Within r²SCAN+D4, an atomically thin sheet of N₂S₃Cl₂ (remark: doubtful) is found to have a valence band maximum below the vacuum level of 6.34 eV.
S substituting for O (3-fold site) in RbLiZnO2 (C2/m) (8.33% S) was studied in hybrid DFT (HSE06), where its calculated widest band gap in the vicinity of the Fermi level equals 3.731 eV and its calculated HOMO-LUMO energy gap ΔEHL equals 3.731 eV.
Within DFT (r2SCAN), the (11-20) surface of HgZn3STe3 (P3m1) (4.2 Å film) is found to have a surface energy γ of 0.13 J/m^2.
A neutral missing silicon atom (v_Si) (site 2 of 4) in SnSi₄C (Imm2) (30-atom supercell) was studied in DFT (PBEsol), where its density of electronic states g(E) within roughly 0.4 eV on either side of the Fermi level equals 0.139 states/eV per atom.
Within PET-OMat-S (machine-learned potential), a (010)-oriented surface of Rh₃Ta₂ (Fdd2) (slab thickness = 13.1 Å) is found to have a surface energy γ of 2.52 J/m^2.
C substituting for N in PdCu3N (Pm-3m) (1 in 8) was studied in sX-LDA, where its density of electronic states g(E) within roughly 0.4 eV on either side of the Fermi level equals 0.080 states/eV per atom.
Ni₃Co₃Fe (I4mm) was studied in DFT (PBEsol), where its V/N equals 10.5 Å3/atom.
Within BEEF-vdW, CoNi₂Mn₂ (Cm) is found to have a net magnetic moment μ of 0.57 Bohr magnetons per atom.